Calculated properties

[r2SCAN] Ti₆Ba₂O₁₁N₂ (Cm) (remark: signs depend on the cell's orientation): d32 (SHG) = 5.50 pm/V, d11 (SHG) = 1.93 pm/V, d31 (SHG) = 1.51 pm/V, d33 (SHG) = 1.12 pm/V, d13 (SHG) = 0.70 pm/V, d12 (SHG) = 0.01 pm/V
[r2SCAN] BiAuSrBa (F4̄3m) (remark: signs depend on the cell's orientation): d14 (SHG) = -46.8 pm/V
[r2SCAN] Y₁₅LaO₂₄ (C2) (remark: signs depend on the cell's orientation): d16 (SHG) = 0.28 pm/V, d23 (SHG) = -0.07 pm/V, d22 (SHG) = -0.06 pm/V, d14 (SHG) = -0.01 pm/V
[r2SCAN] CdSiN₂ (Pna2₁) (remark: signs depend on the cell's orientation): d33 (SHG) = 5.73 pm/V, d32 (SHG) = -4.52 pm/V, d31 (SHG) = 0.35 pm/V
[r2SCAN] InBiBa₂S₅ (Cmc2₁) (remark: signs depend on the cell's orientation): d31 (SHG) = -5.63 pm/V, d32 (SHG) = 4.46 pm/V, d33 (SHG) = 2.75 pm/V
[r2SCAN] Ag₂SiS₃ (Cmc2₁) (remark: signs depend on the cell's orientation): d32 (SHG) = -10.5 pm/V, d31 (SHG) = -10.2 pm/V, d33 (SHG) = 1.83 pm/V
[r2SCAN] InMg₂SbO₆ (R3) (remark: signs depend on the cell's orientation): d33 (SHG) = -3.60 pm/V, d22 (SHG) = 1.46 pm/V, d11 (SHG) = 1.06 pm/V, d31 (SHG) = -0.40 pm/V
[r2SCAN] Ag3MoO3F3 (R3) (remark: signs depend on the cell's orientation): d33 (SHG) = -8.26 pm/V, d31 (SHG) = 5.04 pm/V, d22 (SHG) = -3.99 pm/V, d11 (SHG) = 2.99 pm/V
[r2SCAN] TaSrO₂N (Cc) (remark: signs depend on the cell's orientation): d33 (SHG) = -14.1 pm/V, d31 (SHG) = -9.64 pm/V, d13 (SHG) = 8.61 pm/V, d32 (SHG) = -5.51 pm/V, d11 (SHG) = 5.24 pm/V, d12 (SHG) = 2.81 pm/V
[r2SCAN] Al₂ZnTeSe₃ (P1) (remark: signs depend on the cell's orientation): d16 (SHG) = -0.59 pm/V, d22 (SHG) = 0.39 pm/V, d23 (SHG) = -0.29 pm/V, d12 (SHG) = -0.24 pm/V
[r2SCAN] Sr₅B₃O₉Cl (C222₁) (remark: signs depend on the cell's orientation): d14 (SHG) = -0.54 pm/V
[r2SCAN] AlPSe₂S₂ (P222) (remark: signs depend on the cell's orientation): d14 (SHG) = -2.02 pm/V
[r2SCAN] tetragonal ADA (NH₆AsO₄) (remark: signs depend on the cell's orientation): d14 (SHG) = 0.70 pm/V
[r2SCAN] Ca₈N₄Se (F4̄3m) (remark: signs depend on the cell's orientation): d14 (SHG) = -38.3 pm/V
[r2SCAN] C₅H₄MgN₂O₅ (P2₁) (remark: signs depend on the cell's orientation): d23 (SHG) = -1.15 pm/V, d14 (SHG) = 1.08 pm/V, d16 (SHG) = 0.67 pm/V, d22 (SHG) = -0.55 pm/V
[r2SCAN] Ag2TeSeS2 (Cc) (remark: signs depend on the cell's orientation): d13 (SHG) = 74.1 pm/V, d33 (SHG) = -60.8 pm/V, d32 (SHG) = -39.6 pm/V, d31 (SHG) = -34.2 pm/V, d11 (SHG) = -31.9 pm/V, d12 (SHG) = 21.8 pm/V
[r2SCAN] ScCu₂YO₂Se₂ (P4mm) (remark: signs depend on the cell's orientation): d31 (SHG) = -25.9 pm/V, d33 (SHG) = -1.84 pm/V
[r2SCAN] Te₂SeO₇ (Pmn2₁) (remark: signs depend on the cell's orientation): d33 (SHG) = -3.75 pm/V, d31 (SHG) = -2.06 pm/V, d32 (SHG) = 0.10 pm/V
[r2SCAN] AgNO₃ (R3c) (remark: signs depend on the cell's orientation): d22 (SHG) = -10.1 pm/V, d31 (SHG) = 7.42 pm/V, d33 (SHG) = 3.99 pm/V
[r2SCAN] Ba₃B₆O₁₃H₂ (Pc) (remark: signs depend on the cell's orientation): d11 (SHG) = -0.58 pm/V, d33 (SHG) = 0.43 pm/V, d13 (SHG) = 0.37 pm/V, d31 (SHG) = 0.20 pm/V, d12 (SHG) = -0.19 pm/V, d32 (SHG) = -0.09 pm/V
[r2SCAN] Bi₂Sr₃BaO (I4mm) (remark: signs depend on the cell's orientation): d31 (SHG) = 16.7 pm/V, d33 (SHG) = -14.8 pm/V
[r2SCAN] BeZnTe₂ (Pna2₁) (remark: signs depend on the cell's orientation): d33 (SHG) = -34.5 pm/V, d32 (SHG) = 11.5 pm/V, d31 (SHG) = 10.4 pm/V
[r2SCAN] NbCa₅N₅ (Cm) (remark: signs depend on the cell's orientation): d33 (SHG) = -37.7 pm/V, d13 (SHG) = -18.0 pm/V, d31 (SHG) = 14.0 pm/V, d32 (SHG) = 11.2 pm/V, d11 (SHG) = -8.20 pm/V, d12 (SHG) = -1.20 pm/V
[r2SCAN] ordered Mg₀.₇₅Zn₀.₂₅O (P4̄3m) (remark: signs depend on the cell's orientation): d14 (SHG) = -1.71 pm/V